Computed values

1. TiNiZnIn (space group F-43m): MACE-MPA-0 (machine-learned potential) VRH shear modulus G 44.03 GPa, Hill Young's modulus EH 117.7 GPa, stiffness matrix element C11 145.0 GPa, stiffness matrix element C12 108.0 GPa, stiffness matrix element C44 77.64 GPa, Voigt-Reuss-Hill Poisson ratio ν_VRH 0.337
2. silver indium ditelluride (AgInTe2) (space group P-4m2): PBEsol (remark: doubtful: two programs disagree under PBEsol) phonon thermal conductivity perpendicular to the c-axis at 300 K 3.061 W m⁻¹ K⁻¹; vs experiment: AgInTe2 (chalcopyrite, I-42d): thermal conductivity = 1.55 W/(m K)
3. ordered Cs1.5Rb0.5CuP (space group Pm): PBEsol (remark: doubtful) static dielectric constant κ 13.9
4. Sn7PbO12 (space group P1): r²SCAN+rVV10 volume per atom 14.2 Å^3/atom
5. Al2SnSe (space group I-42d): HSE06 theoretical band-gap energy 1.59 eV
6. PdAu2InSb (space group P3m1): PBEsol DOS near EF (about ±0.2 eV) 0.355 states/eV per atom
7. Na2TlPSe4 (space group I-42m): optB86b-vdW theoretical band-gap energy 1.88 eV
8. Mg2Ti4CN (space group P-3m1): HSE12s theoretical band-gap energy 0.00 eV
9. CaCd4Se4Te (space group Cm): r²SCAN+D3(BJ) (remark: doubtful: it includes the strain energy of another functional's geometry) formation energy -0.92 eV atom⁻¹
10. MgPd2Ga (space group P4/mmm): PBEsol (remark: doubtful) average Fermi velocity 7.531 10⁵ m/s
11. Hf2V3Ag (space group R-3m): MACE-MPA-0 (machine-learned potential) stiffness matrix element C44 52.37 GPa, Voigt-Reuss-Hill Poisson ratio ν_VRH 0.353, speed of sound (longitudinal, polycrystalline) 4.281 km s⁻¹, vt (polycrystal) 2.041 km s⁻¹, Debye temperature ΘD from the average sound velocity 266.2 K
12. ordered W0.75Mo0.25S1.25Se0.75 (space group P3m1): rVV10 volume per atom 19.6 Å^3/atom
13. ordered MgCdSnSe2.5S0.5 (space group Cm): mBEEF (remark: doubtful: it includes the strain energy of another functional's geometry) ΔH_mix relative to MgCdSnS3 (P3m1) and MgCdSnSe3 (P3m1) 1.666 meV per atom
14. InAl3N3As (space group P3m1): PET-OMAD-S (machine-learned potential) formation energy -0.60 eV atom⁻¹
15. ScGaN2 (space group Cm): mBJ theoretical band-gap energy 3.25 eV
16. Ba4Mg2PdAuSn4 (space group Imm2): HSE12s theoretical band-gap energy 0.00 eV